Calculations on a neutral Se-on-Te antisite (site 1 of 3) in ZnCd5Se3Te3 (space group P3m1, trigonal) (36-site supercell, all Δμ = 0 relative to the elemental phases) with PET-OMat-S (machine-learned potential) yield a defect formation enthalpy ΔH_f of -0.41 eV.
With SCAN+rVV10, we obtain for a neutral S vacancy (site 2 of 4) in a sheet of PtSn2S4Se2 (27-site supercell, all Δμ = 0 relative to the elemental phases) (remark: doubtful: it includes the strain energy of another functional's geometry) a defect formation enthalpy ΔH_f of 2.44 eV.
With PET-MAD-S 1.6 (machine-learned potential), we obtain for a neutral Ge-on-W antisite in TaWGe2Si2 (space group P4/mmm) (24-atom cell, from the pure elements) a defect formation enthalpy ΔH_f of 4.16 eV.
Calculations on neutral O at an interstitial site in CaSb2F12 (space group C2, monoclinic) (45-site supercell, all Δμ = 0 relative to the elemental phases) with r²SCAN+D3(BJ) yield a defect formation enthalpy ΔH_f of 2.53 eV.